Simulation summary

amorphous In-Ga-Zn-O (In:Ga:Zn = 2:1:2), O atom (bonded to 2 In, 1 Ga and 1 Zn; 2.44 Å from the defect) at an O vacancy (charge 0; the missing O was bonded to 2 Ga and 1 Zn; nearest metals Ga at 1.4 Å, Ga at 1.7 Å, Zn at 2.0 Å, Zn at 3.0 Å and In at 3.2 Å) by r²SCAN (remark: not checked against measurements; a learned potential made the glass; with the core hole its sign may differ) -> initial-state O 1s binding energy relative to the average for oxygen in the defect-free film 0.05 eV, initial-state ΔBE(O 1s) vs. the same atom without the defect 0.04 eV
Ir adatom on free-standing single-layer 1T-PtSe2 with a V_Pt monovacancy, landing site for approach from below by r2SCAN+rVV10 -> Bader effective charge of Ir, positive for electron loss 0.20 e, Hirshfeld magnetic moment of Ir 0.12 μB, total magnetisation 1 μB, d_min(Ir–Se) 2.38 Å
β-ZrF4 (100) surface, ligand transfer F* + SiCl(CH3)3 → Cl* + SiF(CH3)3, which hands Cl to a top Zr atom (originally bonded to 6 F), in-plane supercell area: 1.54 nm2 by RPBE//r2SCAN+rVV10 (remark: not checked against measurements) -> reactant adsorption energy before reaction (negative means binding) 0.28 eV, overall reaction energy, separated reactants to separated products 0.05 eV, reaction energy to the adsorbed products, referenced to the separated reactants, excluding desorption 0.41 eV, energy change on desorption of the gaseous product -0.37 eV
Mo(110)/w-Al0.67Sc0.33N(0001)/Mo(110) capacitor in short circuit, 8 cation planes thick, ordered alloy with zigzag chains of the rarer cation, bcc Mo strained to fit the film, abrupt single-domain model, with 2/3 N added for each outermost cation at its top interface, polarized toward the top interface by PBEsol on r2SCAN+rVV10 geometries (remark: not checked against measurements) -> shift in the top-electrode electron injection barrier, referenced to the stoichiometric interface 0.19 eV
polar Pca2₁ ZrO2 containing Mn on 3.12% of cation sites together with compensating O-site vacancies on 1.56% of O sites, stress-free boundary conditions, one quasirandom Zr31MnO63 simulation cell, whole-cell polarization switching that swaps polar and spacer layers by PBEsol (remark: not checked against measurements) -> polarization switching barrier 41.3 meV per formula unit, energy of the switched state relative to the initial state, with the dopant sites unchanged 18.2 meV per formula unit, ½ΔP on switching, c-axis component 51.0 μC/cm2
bare Si0.5Ge0.5(100), with buckled dimers (p(2×2)) versus amorphous SiO2 with 4.1 OH per nm², initial uptake of Si2H6 with no inhibitor, 10 Pa precursor partial pressure by transition-state theory on r2SCAN+rVV10 (no better than guessing on published processes) (remark: this method missed its lab check on sticking probabilities; first steps on ideal surfaces, not a film's selectivity; one patch of a glass that a learned potential made; the limits are for a further step that takes 1 s or no time; the slab has a lower form; this approach missed its lab check on selectivity) -> lower bound on log₁₀ of the uptake rate on bare SiGe relative to that on SiO2 (T = 400 °C) 9.2, lower bound on log₁₀ of the uptake rate on bare SiGe relative to that on SiO2 (T = 500 °C) 6.5, lower bound on log₁₀ of the uptake rate on bare SiGe relative to that on SiO2 (T = 600 °C) 5.1, upper limit of log10 uptake-rate selectivity for bare SiGe over SiO2 at 400 °C 10.6, upper limit of log10 uptake-rate selectivity for bare SiGe over SiO2 at 500 °C 9.2, upper limit of log10 uptake-rate selectivity for bare SiGe over SiO2 at 600 °C 8.2
gas-phase dissociation Nb(NtBu)F3⁺ → Nb(NtBu)F2 + F⁺ by ωB97M-V//ωB97X-D3(BJ) (remark: not checked against measurements) -> E_diss at 0 K 14.19 eV
an isolated pair of neutral Be and Al atoms, lowest electronic state found, positive if the Al end is positive by scalar-relativistic r2SCAN -> dipole moment with the atoms 1.2 Å apart 0.54 D, dipole moment with the atoms 1.3 Å apart 0.42 D, dipole moment with the atoms 1.4 Å apart 0.28 D, dipole moment with the atoms 1.5 Å apart 0.14 D, dipole moment with the atoms 1.6 Å apart 0.03 D, dipole moment with the atoms 1.8 Å apart -0.08 D
Ir (Fm-3m), free-standing (100) nanofilm (thickness 1.73 nm), 9-atomic-layer film with current flowing along [011] at 300 K by PBEsol + non-self-consistent spin-orbit coupling on rescaled r2SCAN geometries (remark: not checked against measurements) -> ballistic conductance per unit width at E − EF = -0.2 eV 31.1 G₀/nm, ballistic conductance per unit width at E − EF = -0.1 eV 31.2 G₀/nm, ballistic conductance per unit width at E − EF = +0.1 eV 32.3 G₀/nm, ballistic conductance per unit width at E − EF = +0.2 eV 33.2 G₀/nm
capture of a free electron by vapor-phase RhO(OH)2 with dissociation to RhO(OH)⁻ + OH by PBE0-D3(BJ)//ωB97X-D3(BJ) (remark: not checked against measurements) -> reaction threshold energy from thermochemistry at 0 K 0.77 eV
isolated system of one neutral germanium atom and one neutral hafnium atom, most stable electronic state found, E = 0 for the dissociated atoms by scalar-relativistic Hartree-Fock (remark: not checked against measurements; lacks spin-orbit coupling, which matters here) -> interatomic potential at 1.6 Å 14.21 eV, interatomic potential at 1.8 Å 5.816 eV, interatomic potential at 2 Å 2.028 eV, interatomic potential at 2.2 Å -0.047 eV
the gas-phase dissociative electron attachment e⁻ + In(iPr)2 → In(iPr)⁻ + iPr by ωB97M-V//ωB97X-D3(BJ) (remark: not checked against measurements) -> reaction threshold energy from thermochemistry at 0 K 0.55 eV